Calculated properties

compound & symmetry & system & method & remark & result \\
\hline
4H-carborundum & - & O$_{\mathrm{i}}$–Si$_{\mathrm{C}}$ complex, 4H polytype, charge 0, C1 symmetry & r2SCAN & the structure changed as it relaxed & interatomic distance d_O–Si from the defect O, averaged over 2 adjacent Si atoms 1.600 Å; length of the 2nd shortest Si–O bond at the defect center 1.616 Å; net μ$_{spin}$ 0 Bohr magnetons \\
diamond cubic Si & Fd-3m & Pt on Si's site next to interstitial O, charge -1, Cs symmetry & PBEsol at r2SCAN's lattice & - & average distance between the defect O and its 2 neighbouring Si atoms in a supercell of 64 lattice sites sampled at a single k-point 1.637 Å \\